Compound & Space group & Method & Remark & Magnetic moment per atom [μB per atom] \\
\hline
MnS$_2$ & R$\bar{3}$m, #166 & r2SCAN+rVV10 & the magnetic order is undecided & 1.00 \\